BLYP run on BaNa2La in P4/mmm, No. 123 finished: lowest optical phonon at the zone centre (negative if imaginary) = 34.84 cm⁻¹